DFT results

Ru3Ir (P-3m1), -2% (11-20) biaxial strain / PET-OMat-S (machine-learned potential) / average volume per atom: 14 Å³/atom